| Crystal | Space group | Case | Functional | Result |
|---|---|---|---|---|
| Mg₂CdZnO₄ | Cm, #8 | - | PBEsol | lowest optical phonon at the zone centre (negative if imaginary) 71.78 cm⁻¹; mean electronic relative permittivity 4.148; long-wavelength refractive index (mean over directions) 2.037 |
| ordered MgSe₀.₄Te₀.₆ | I4̄m2, #119 | uniaxial strain ∥ [001]: +1.6%, transverse dimensions constant | PBEsol | lowest optical phonon at the zone centre (negative if imaginary) 38.34 cm⁻¹; mean electronic relative permittivity 5.357; long-wavelength refractive index (mean over directions) 2.314; birefringence (extraordinary less ordinary index) 0.007 |
| Ta₂Zr₂GeSi | P4mm, #99 | - | HSE06 | lowest optical phonon at the zone centre (negative if imaginary) 28.27 cm⁻¹ |
| Mg₂Al₂S₃Te₂ | P3̄m1, #164 | - | MACE-MPA-0+D3(BJ) (machine-learned potential) | lowest optical phonon at the zone centre (negative if imaginary) 31.85 cm⁻¹ |